First-principles data

| Crystal | Symmetry | System | Theory | Remark | Result |
|---|---|---|---|---|---|
| C (carbon) | No. 227 | substitutional osmium dopant, charge state 0 | r2SCAN meta-GGA | such values missed their lab check; one k-point can split like atoms by about 0.3 eV | initial-state C 1s binding-energy shift from the perfect crystal (mean over 4 atoms 1.8 Å from the defect's centre) -0.93 eV; initial-state C 1s binding-energy shift from the perfect crystal (mean over 11 atoms 2.6 Å from the defect's centre) -0.02 eV; initial-state C 1s binding-energy shift from the perfect crystal (mean over 4 atoms 3.0 Å from the defect's centre) 0.12 eV |
| amorphous In-Ga-Zn-O (In:Ga:Zn = 4:1:1) | - | O atom (bonded to 2 In and 1 Ga; to 3 In and 1 Ga without the defect; 2.66 Å from the defect) at an O vacancy with one H 3.6 Å away (charge -1; as H on metal; the missing O was bonded to 2 In, 1 Ga and 1 Zn; the metals nearest to the vacant site are Zn at 1.8 Å, In at 1.8 Å, Zn at 2.5 Å, In at 2.7 Å and In at 3.5 Å) | r2SCAN meta-GGA | not checked against measurements; a learned potential made the glass; it may ionize in a larger cell; metals trap two of the electrons, and in HSE06 such forms are almost never as stable as charge +1; without the cell's charged background, about 0.2 eV higher per unit of positive charge; with the core hole its sign may differ | initial-state O 1s binding-energy shift (relative to its element's mean in the defect-free film) -0.42 eV; initial-state O 1s binding-energy shift (relative to the same atom without the defect) 0.04 eV |